Calculated properties

Formula, Space group, Case, Theory, Lowest optical phonon frequency at Γ (imaginary shown as negative) [cm⁻¹]
Cu₂ZnSnS₂Te₂, No. 42, 4 GPa, GGA-PBEsol, 41.56